DFT results

amorphous HfO2 with 6.7 OH per nm², reaction O-H* + SiMe3(NMe2) → O-SiMe3* + HNMe2 (SiMe3(NMe2) = (dimethylamino)trimethylsilane), 1.19 nm² cell by ωB97M-V//r2SCAN+rVV10 (remark: not checked against measurements; one patch of a glass that a learned potential made) → reaction energy with the products still adsorbed, referenced to the separated reactants -1.08 eV
the gas-phase dissociative electron attachment e⁻ + CrCl → Cr + Cl⁻ by PBE0-D3(BJ)//ωB97X-D3(BJ) (remark: not checked against measurements) → thermodynamic threshold (T = 0 K) 0.24 eV
PdAl2 (Fm-3m, No. 225), (001) single crystal, in-plane transport perpendicular to [110], fully diffuse surface scattering (p = 0) by r2SCAN + a Boltzmann size-effect model (remark: not checked against measurements; its bulk resistivity comes from a calculation that missed its lab check) → 295 K resistivity of a 5 nm-thick film 14.4 micro-ohm cm, 295 K resistivity of a 10 nm-thick film 10.6 micro-ohm cm, 295 K resistivity of a 20 nm-thick film 8.44 micro-ohm cm
bare Si(100) in the p(2×2) buckled-dimer reconstruction, N atom (bonded to H and 2 Si, and to Si of the surface) of intact adsorbed SiMe3(NHSiMe3), at a coverage of 0.85/nm² by r2SCAN on r2SCAN+rVV10 geometries (remark: at best metastable, as a reacted form is lower) → Bader charge on N in the ground state -2.02 e, final-state Bader charge of N, including the core-hole charge -1.65 e, Bader electrons gained by the adsorbate upon core-hole creation (overestimates the charge transfer) 0.25
N_Se/V_Se complex (vacancy on the opposite side of the layer) in free-standing monolayer 2H-MoSe2 by hybrid DFT (HSE06) (remark: such values missed their lab check) → (+/0) thermodynamic transition level above the valence band edge 0.57 eV, (+/0) thermodynamic transition level below the conduction band edge 1.40 eV, position of the +1/0 defect transition level relative to E_vac -5.15 eV, (0/−) thermodynamic transition level above the valence band edge 1.35 eV, (0/−) thermodynamic transition level below the conduction band edge 0.62 eV, position of the 0/-1 defect transition level relative to E_vac -4.37 eV
B3-type AlN with cation-site occupancies of 25% Ca and 25% Zr, stress-free, Al24Ca12Zr12N48 SQS supercell, one configuration by DFT (LDA) (remark: not checked against measurements) → energy difference from the wurtzite phase, E − E_wurtzite 144.1 meV per formula unit
SiHF3 adsorbed on Si-terminated hexagonal MoSi2(10-11) by optB88-vdW//rev-vdW-DF2 (remark: the same calculation in rev-vdW-DF2 missed its lab check on binding energies) → harmonic Gibbs free energy of adsorption at 10 Pa and 200 °C 0.79 eV, harmonic Gibbs free energy of adsorption at 10 Pa and 300 °C 1.00 eV, harmonic Gibbs free energy of adsorption at 10 Pa and 400 °C 1.21 eV
first intermediate in the aqueous cleavage of the Si-Si bond of SiF3-SiH3 (a cluster model of silicon) by OH⁻, 3 further explicit waters, etchant at 1 mol/L, associative path; at this point: adduct by ωB97M-V/SMD//B3LYP-D4 → Si–Si(leaving group) Wiberg bond index 0.90, IAO charge on the central Si atom 1.65 e, intrinsic atomic orbital (IAO) charge of the departing silicon 0.29 e, bond order (Wiberg) of the new Si–O linkage 0.45
single interstitial Li atom in a-GeO2, charge state +1, averaged over cells by PBEsol on r2SCAN geometries (remark: not checked against measurements; a learned potential made the glass) → ΔE‡ for 10 Å migration from the lowest-energy site 0.73 eV
reaction cod* → cyclo[CCH2CH2CHCHCH2CH2CH]* + H* on Al-terminated θ-CuAl2(001), cod: 1,5-cyclooctadiene by r2SCAN+rVV10//rev-vdW-DF2 (remark: not checked against measurements) → energy of reaction with all species adsorbed separately 0.35 eV
gas-phase reaction Mo3F15 → 3 MoF5 by r2SCAN+rVV10//PBE0-D3(BJ) (remark: not checked against measurements; a ground state's spin is unsure) → enthalpy of dissociation at 298 K 248.0 kJ/mol
SiMe3Cl adsorbed on bare C54-TiSi2(001), molecularly adsorbed at 0.64 per nm² by r2SCAN+rVV10 (remark: not checked against measurements; the thin slab distorts; the surface is metastable, as it has a lower form; at best metastable, as a reacted form is lower in r2SCAN+rVV10) → Ead (negative values indicate attraction to the surface) -0.84 eV
B2 LuPd, orientation-averaged, single crystal, diffuse surface scattering (p = 0) by r2SCAN + SOC + a Boltzmann size-effect model (remark: not checked against measurements; its bulk resistivity comes from a calculation that missed its lab check) → 295 K resistivity of a 5 nm-thick film 16.8 micro-ohm cm, 295 K resistivity of a 10 nm-thick film 12.5 micro-ohm cm, 295 K resistivity of a 20 nm-thick film 10.2 micro-ohm cm, 295 K resistivity of a 50 nm-thick film 8.94 micro-ohm cm
underdense amorphous InGaZnO4 of density 5.53 g/cm³, O atom (of a hydroxyl; neighbours In at 2.10 Å (which has 5 O), In at 2.10 Å (6 O); H at 0.990 Å; 0.99 Å from the defect) at interstitial H (charge +1; as a hydroxyl; nearest metals Ga at 2.5 Å, In at 2.7 Å, In at 2.7 Å, In at 2.8 Å and Zn at 3.1 Å) by LAK on r2SCAN geometries (remark: such values missed their lab check; a learned potential made the glass; the sign means little, as η is near 1) → NQCC C_Q for ¹⁷O 6.01 MHz, electric field gradient asymmetry parameter 0.90
3C-SiC (F-43m) with N on 6.25% of the C sites (3.0×10²¹ cm⁻³), periodic array of neutral dopants, at the undoped r2SCAN lattice, no spin-orbit coupling by LAK on r2SCAN geometries (remark: not checked against measurements) → number of free electrons donated by each dopant atom 1
gas-phase reaction Ir(iPr-amd)(cod) → Ir(iPr-amd) + cod, cod: 1,5-cyclooctadiene, iPr-amd: N,N'-diisopropylacetamidinato by PBE0-D3(BJ) → d_min(Ir-C) to the leaving ligand in the reactant 2.088 Å, maximum Ir–C bond distance to the dissociating ligand in the undissociated reactant 2.116 Å, total bond order to the leaving ligand (Wiberg-Mayer analysis) 2.30, Bader charge of the leaving ligand in the reactant -0.26 e, electronic bond dissociation energy without fragment relaxation 654 kJ/mol